First-principles data

DFT-PBE gives Lu₃Fe₁₁C₄ (space group P6/mmm, hexagonal) an a-axis length of 5.032 angstrom and a unit-cell parameter c of 9.482 angstrom.